| Compound | Case | Functional | Remark | Result |
|---|---|---|---|---|
| V_O–N complex near the a-Al2O3/a-InGaZn4O7 interface | 0.1 angstroms inside the Al2O3 (amorphous) from interface 1 | HSE06 | one site in one model; a metastable level; this method missed its lab check | transition level above valence band of amorphous InGaZn4O7 (0/-1) 1.39 eV |
| an O vacancy with added N near the interface of amorphous HfO2 on amorphous InGaZn4O7 | 0.9 Å into the amorphous InGaZn4O7 from interface 2 | TASK | one site in one model; includes a wider rearrangement of the stack; the same calculation in HSE06 missed its lab check | transition level above valence band of amorphous InGaZn4O7 (+4/-1) 1.18 eV |